First-principles data

lead titanium niobium oxide Pb2TiNbO6 in P4/mmm / PBEsol / density: 8.556 g/cm³ / mean distance to the nearest neighbour: 2.131 Å / lattice constant a: 3.984 Å / lattice constant c: 7.962 Å / mean distance from the Nb site to its 6 nearest neighbours: 1.997 Å
GeHf2O8Si in I-4m2 / PBEsol / density: 7.242 g/cm³ / mean distance to the nearest neighbour: 1.761 Å / lattice constant a: 6.633 Å / lattice constant c: 6.105 Å
WMoCo6 in P4/mmm / PBE / density: 11.32 g/cm³ / mean distance to the nearest neighbour: 2.540 Å / lattice constant a: 3.595 Å / lattice constant c: 7.190 Å / mean distance from the W site to its 12 nearest neighbours: 2.544 Å
GeNbSiTa in Pmmm / PBE / density: 9.452 g/cm³ / mean distance to the nearest neighbour: 2.629 Å / lattice constant a: 3.556 Å / lattice constant b: 3.873 Å / lattice constant c: 4.778 Å / mean distance from the Ta site to its 12 nearest neighbours: 2.894 Å
NbSi5C6 in P3m1 / PBEsol / density: 3.853 g/cm³ / mean distance to the nearest neighbour: 1.907 Å / lattice constant a: 3.119 Å / lattice constant c: 15.62 Å / mean distance from the Nb site to its 4 nearest neighbours: 2.062 Å
cadmium tin selenide CdSnSe2 in P4/nmm / rev-vdW-DF2 / density: 4.900 g/cm³ / mean distance to the nearest neighbour: 2.791 Å / lattice constant a: 5.223 Å / lattice constant c: 9.664 Å / mean distance from the Se site to its 4 nearest neighbours: 2.791 Å
L21 GeMnRh2 / PBE / density: 9.868 g/cm³ / mean distance to the nearest neighbour: 2.631 Å / lattice constant a: 6.077 Å / mean distance from the Rh site to its 8 nearest neighbours: 2.631 Å; vs lab value: a = 6.03 Å (L2_1 Heusler)
niobium vanadium oxide NbVO4 in P-6m2 / PBE+D3(BJ) / density: 5.061 g/cm³ / mean distance to the nearest neighbour: 2.019 Å / lattice constant a: 2.862 Å / lattice constant c: 9.613 Å / mean distance from the O site to its 3 nearest neighbours: 2.019 Å
ScY2AlN4 in P-42m / PBE / density: 4.155 g/cm³ / mean distance to the nearest neighbour: 2.069 Å / lattice constant a: 5.006 Å / lattice constant c: 4.878 Å / mean distance from the Y site to its 4 nearest neighbours: 2.251 Å
rock-salt NiO / PBEsol (remark: not the ground state) / density: 7.143 g/cm³ / mean distance to the nearest neighbour: 2.055 Å / lattice constant a: 4.111 Å / mean distance from the Ni site to its 6 nearest neighbours: 2.055 Å; vs lab value: density 6.809 g/cm³ (bunsenite, X-ray density), a = 4.177 Å (298 K)
HfO4Si in P-4m2 / PBE / density: 7.214 g/cm³ / mean distance to the nearest neighbour: 1.878 Å / lattice constant a: 3.326 Å / lattice constant c: 5.629 Å / mean distance from the Si site to its 4 nearest neighbours: 1.814 Å; vs lab value: HfO4Si (tetragonal, I41/amd): density 7 g/cm³ (298 K)
MgHfAs2 in R-3m / LDA / density: 7.483 g/cm³ / mean distance to the nearest neighbour: 2.686 Å / lattice constant a: 3.776 Å / lattice constant c: 19.02 Å / mean distance from the As site to its 6 nearest neighbours: 2.695 Å
Sn2HgSeTe2 in P3m1 / PBEsol / density: 7.623 g/cm³ / mean distance to the nearest neighbour: 3.006 Å / lattice constant a: 4.305 Å / lattice constant c: 10.48 Å / mean distance from the Hg site to its 6 nearest neighbours: 2.996 Å
sodium lithium vanadium oxide NaLiV4O8 in F-43m / PBE / density: 4.024 g/cm³ / mean distance to the nearest neighbour: 1.983 Å / lattice constant a: 8.421 Å / mean distance from the V site to its 6 nearest neighbours: 1.994 Å
strontium magnesium calcium hydride SrMg2CaH8 in P-3m1 / PBE / density: 1.531 g/cm³ / mean distance to the nearest neighbour: 1.911 Å / lattice constant a: 5.640 Å / lattice constant c: 7.259 Å / mean distance from the Ca site to its 6 nearest neighbours: 2.364 Å
C3Ge2Pb5 in R3m / PBEsol / density: 8.916 g/cm³ / mean distance to the nearest neighbour: 2.457 Å / lattice constant a: 3.693 Å / lattice constant c: 57.59 Å / mean distance from the Pb site to its first shell of neighbours: 2.797 Å
indium gold oxide InAuO in Cmme / PBEsol / density: 9.211 g/cm³ / mean distance to the nearest neighbour: 2.119 Å / lattice constant a: 6.199 Å / mean distance from the Au site to its 2 nearest neighbours: 2.014 Å
gold chloride AuCl in I4/mmm / r2SCAN+D3(BJ) / density: 9.120 g/cm³ / mean distance to the nearest neighbour: 2.637 Å / lattice constant a: 3.715 Å / lattice constant c: 12.26 Å / mean distance from the Au site to its 2 nearest neighbours: 2.637 Å; vs lab value: AuCl (I41/amd): density 7.6 g/cm³
magnesium bismuth titanium oxide MgBi2TiO6 in R-3 / PBEsol / density: 7.964 g/cm³ / mean distance to the nearest neighbour: 2.058 Å / lattice constant a: 5.636 Å / lattice constant c: 13.33 Å / mean distance from the Bi site to its 3 nearest neighbours: 2.372 Å
titanium cobalt nickel silicide TiCoNiSi6 in Imm2 / PBEsol / density: 4.514 g/cm³ / mean distance to the nearest neighbour: 2.354 Å / lattice constant a: 3.697 Å / lattice constant b: 6.519 Å / lattice constant c: 10.20 Å / mean distance from the Ti site to its 8 nearest neighbours: 2.607 Å
Ag-Sn compound Ag2Sn in R-3m / PBEsol / density: 9.510 g/cm³ / mean distance to the nearest neighbour: 2.871 Å / lattice constant a: 3.133 Å / lattice constant c: 20.61 Å / mean distance from the Sn site to its 12 nearest neighbours: 3.050 Å
chalcopyrite As2CdSi / r2SCAN / density: 5.029 g/cm³ / mean distance to the nearest neighbour: 2.437 Å / lattice constant a: 5.920 Å / lattice constant c: 10.94 Å / mean distance from the Cd site to its 4 nearest neighbours: 2.650 Å; vs lab value: density 5.12 g/cm³ (chalcopyrite, 298 K, X-ray), a = 5.884, c = 10.882 Å (chalcopyrite, 298 K)
MgGe2PbO5 in P3m1 / rVV10 / density: 5.579 g/cm³ / mean distance to the nearest neighbour: 2.121 Å / lattice constant a: 3.359 Å / lattice constant c: 13.91 Å / mean distance from the Pb site to its 6 nearest neighbours: 2.259 Å
N8Si3Sn3 in R3 / r2SCAN / density: 5.385 g/cm³ / mean distance to the nearest neighbour: 1.802 Å / lattice constant a: 9.776 Å / lattice constant c: 6.175 Å / mean distance from the Sn site to its 4 nearest neighbours: 2.008 Å
rock-salt CNb / PBE / density: 7.735 g/cm³ / mean distance to the nearest neighbour: 2.241 Å / lattice constant a: 4.483 Å / mean distance from the Nb site to its 6 nearest neighbours: 2.241 Å; vs lab value: density 7.78 g/cm³ (theoretical density), a = 4.461 Å (γ, fcc (rock-salt))
Nb4CN3 in P-6m2 / PBEsol / density: 8.203 g/cm³ / mean distance to the nearest neighbour: 2.216 Å
barium lithium sulfide BaLi2S2 in P-3m1 / PBEsol / density: 3.257 g/cm³ / mean distance to the nearest neighbour: 2.557 Å / lattice constant a: 4.239 Å / lattice constant c: 7.056 Å / mean distance from the Li site to its 4 nearest neighbours: 2.540 Å
BInP2 in P-4m2 / r2SCAN / density: 4.369 g/cm³ / mean distance to the nearest neighbour: 2.181 Å / lattice constant a: 3.581 Å / lattice constant c: 5.561 Å / mean distance from the In site to its 4 nearest neighbours: 2.485 Å
Lu-Bi compound LuBi2 in Cmce / PBEsol / density: 11.59 g/cm³ / mean distance to the nearest neighbour: 3.137 Å / lattice constant a: 6.331 Å / lattice constant b: 6.247 Å / lattice constant c: 17.18 Å / mean distance from the Lu site to its 9 nearest neighbours: 3.265 Å
potassium rubidium platinum oxide KRbPt2O3 in R-3m / PBEsol / density: 4.377 g/cm³ / mean distance to the nearest neighbour: 2.294 Å / lattice constant a: 6.635 Å / lattice constant c: 16.80 Å / mean distance from the Pt site to its 3 nearest neighbours: 1.934 Å
Nb3Ir in Pm-3n / PBE / density: 11.35 g/cm³ / mean distance to the nearest neighbour: 2.659 Å / lattice constant a: 5.166 Å / mean distance from the Nb site to its 14 nearest neighbours: 3.002 Å; vs lab value: density 11.52 g/cm³, a = 5.131 Å (A15, 298 K)
lanthanum iron scandium oxide La2FeScO6 in P4/mmm / LDA / density: 6.777 g/cm³ / mean distance to the nearest neighbour: 2.060 Å / lattice constant a: 3.891 Å / lattice constant c: 7.681 Å / mean distance from the Sc site to its 6 nearest neighbours: 1.967 Å